DFT results

[ωB97X-D3(BJ)] an intermediate of the gas-phase ligand exchange Ru(CH3)Cp(CO)2 + GeH4 → RuHCp(CO)2 + GeH3CH3, singlet, whose only reacting bonds are the old Ru-C and the new Ru-H: Ru-C distance (bond that the reaction breaks) = 2.19 Å, Ru-C Mayer bond order (bond that the reaction breaks) = 0.78, Ge-H distance (bond that the reaction breaks) = 2.08 Å, Ge-H Mayer bond order (bond that the reaction breaks) = 0.14, Ru-H distance (bond that the reaction forms) = 1.56 Å, Ru-H Mayer bond order (bond that the reaction forms) = 0.77
[r2SCAN] Ru (P63/mmc, no. 194), Ni_Ru-O_i pair, 96-atom host supercell: Ni-O distance (in the most stable configuration found) = 1.75 Å